Calculated properties

cubic YOH (F$\bar{4}$3m) by r²SCAN -> theoretical smallest direct gap 4.627 eV